Calculated properties

r2SCAN+SOC predicts that Ca at the Sr position in Sn3PdSr [I4mm] (substitution level 1/5) has a density of states within about 0.4 eV of the Fermi level of 0.297 states/eV per atom.
rVV10 gives a sheet of GaGeSe [R-3m] (1 layer) a cleavage energy of 0.3 J/m².
mBEEF gives a nanosheet of mercuric bromide [P-3m1] (4 monolayers) an electron affinity of 5.3 eV.
PBEsol predicts that a nanosheet of CdI2-type silicon disulfide [P-3m1] (3 monolayers) has a mean electron effective mass of 0.26 electron masses.
BEEF-vdW predicts that Pb at the In position (next to 1 As and 3 P) in Ga4In2PAs5 [P3m1] (dopant: Pb, 12.5%) (remark: doubtful: the moment doesn't fit the electron count, so bands are partly filled on this k-mesh) has a net spin moment of the cell of 0.539 μB and a largest spin moment on one atom of 0.058 μB.
r²SCAN predicts that the (101) surface of Zr4NiAg [P4/mcc] (8.2 Å film) has a mean distance to the nearest neighbour of 2.668 Å, a distance between the film's outermost nuclei of 6.837 Å and a shortest distance between two atoms of 2.515 Å.
r²SCAN gives CsCl-type InLa [Pm-3m] a density of states within about 0.4 eV of the Fermi level of 0.610 states/eV per atom.
HSE06 gives a neutral As-on-Ga antisite defect (next to 2 N) in Ga3B5N4As4 [Cm] (32 atoms per supercell) a density of states within about 0.4 eV of the Fermi level of 0.068 states/eV per atom.
sX-LDA gives the (100) surface of Al2PAs [Pca21] (6.8 Å film) a computed smallest direct gap of 2.403 eV.
HSE06 gives Zn at the Ga position in β-silver gallium oxide (substitution level 1/8) a computed widest gap near the Fermi level of 1.195 eV, a computed gap between filled and empty levels of 0.055 eV, a net spin moment of the cell of 1 μB and a largest spin moment on one atom of 0.294 μB. Experiment gives undoped AgGaO2 (β, Pna21) a band gap of 2.1 eV.
SevenNet-0 (machine-learned potential) predicts that Y3NiIn3Sn2 [P-62m] has an elastic constant C44 of 15.79 GPa, a Poisson's ratio (Hill average) of 0.417, a longitudinal speed of sound in a polycrystal of 3.183 km/s, a transverse speed of sound in a polycrystal of 1.198 km/s and an elastic Debye temperature of 139.7 K.
r2SCAN+D3(BJ) gives CsCl-type cesium hydride (remark: doubtful: it includes the strain energy of another functional's geometry) a formation energy of -0.3 eV per atom. Experimentally, CsH (Fm-3m) has a formation enthalpy of -12 kcal/mol (298 K).